First-principles data

Task: estimate the HSE06 + SOC result for holes in defect-spinel Al$_{2}$S$_{3}$.
Answer: S (600 K, doping 1e+18 cm⁻³) 678 μV K⁻¹, S (600 K, doping 1e+19 cm⁻³) 479 μV K⁻¹, S (600 K, doping 1e+20 cm⁻³) 280 μV K⁻¹ and S (600 K, doping 1e+21 cm⁻³) 71 μV K⁻¹

Task: estimate the r2SCAN + SOC result for holes in tetragonal Ca2 N1 P1 Sr1 (#123) (remark: The undoped crystal's own electrons and holes change the coefficient by 10 μV/K or more up to 10¹⁸ per cm³ at 900 K, and the second set's often at heavier doping and lower temperature too. Those values hang on the gap, and on giving electrons and holes the same relaxation time. r2SCAN usually makes a gap too narrow. HSE06 gives these bands a gap of 1.17 eV).
Answer: S (600 K, doping 1e+18 cm⁻³) 484 μV K⁻¹, S (600 K, doping 1e+19 cm⁻³) 293 μV K⁻¹, S (600 K, doping 1e+20 cm⁻³) 145 μV K⁻¹ and S (600 K, doping 1e+21 cm⁻³) 69 μV K⁻¹